1. intermetallic WPt2 [Immm], (111) single crystal, transport along [1-10], fully diffuse surface scattering (p = 0): r²SCAN + a Boltzmann size-effect model (remark: not checked against measurements; its bulk resistivity comes from a calculation that missed its lab check) square-wire resistivity at 295 K and 5 nm linewidth 35.3 μΩ-cm, square-wire resistivity at 295 K and 10 nm linewidth 25.9 μΩ-cm, square-wire resistivity at 295 K and 20 nm linewidth 21.2 μΩ-cm
2. intermetallic Lu2Ni2In [Cmmm], (100) surface on top, [001] current flow, single-crystal, purely diffuse surfaces, a the shorter of the a and b axes: r²SCAN + a Boltzmann size-effect model (remark: not checked against measurements; its bulk resistivity comes from a calculation that missed its lab check) square-wire resistivity at 295 K and 5 nm linewidth 22.0 μΩ-cm, square-wire resistivity at 295 K and 10 nm linewidth 17.4 μΩ-cm, square-wire resistivity at 295 K and 20 nm linewidth 14.8 μΩ-cm
3. intermetallic CaAg2 [Imma], (111) single crystal, transport along [1-10], fully diffuse surface scattering (p = 0): r²SCAN + a Boltzmann size-effect model (remark: not checked against measurements; its bulk resistivity comes from a calculation that missed its lab check) square-wire resistivity at 295 K and 5 nm linewidth 47.3 μΩ-cm, square-wire resistivity at 295 K and 10 nm linewidth 27.9 μΩ-cm, square-wire resistivity at 295 K and 20 nm linewidth 18.1 μΩ-cm